Computed values

Cu2CaSiTe4 (I-42m); GGA-PBEsol; lowest zone-center optical phonon frequency (negative if imaginary): 12.14 1/cm
Pb2OPo (P4/nmm); GGA-PBEsol; lowest zone-center optical phonon frequency (negative if imaginary): -79.22 1/cm
ScPtAuAl (F-43m); HSE; lowest zone-center optical phonon frequency (negative if imaginary): 46.96 1/cm
Ti3TaCo4Ge4 (#25); MACE-MPA-0 (machine-learned potential); lowest zone-center optical phonon frequency (negative if imaginary): 46.96 1/cm
Zr6C (#162); HSE; lowest zone-center optical phonon frequency (negative if imaginary): 122.3 1/cm
C18H10Cl2N2O4 (P21/c), at 6 GPa; PET-OMAD-S+D3(BJ) (machine-learned potential); lowest zone-center optical phonon frequency (negative if imaginary): 53.63 1/cm
TaSSe, two-dimensional crystal; DFT-LDA; lowest zone-center optical phonon frequency (negative if imaginary): 157.1 1/cm
TiCu2Al (P63/mmc); PET-OMat-S (machine-learned potential); lowest zone-center optical phonon frequency (negative if imaginary): 106.5 1/cm
Co2NiSn (P4/mmm); HSEsol; lowest zone-center optical phonon frequency (negative if imaginary): 127.8 1/cm
CaAlNO (Pca21); SevenNet-l3i5 (machine-learned potential); lowest zone-center optical phonon frequency (negative if imaginary): 95.70 1/cm
VNi3Se4 (#111); GGA-PBEsol; lowest zone-center optical phonon frequency (negative if imaginary): 59.36 1/cm
In2PAs (P-4m2); optB88-vdW; lowest zone-center optical phonon frequency (negative if imaginary): 45.77 1/cm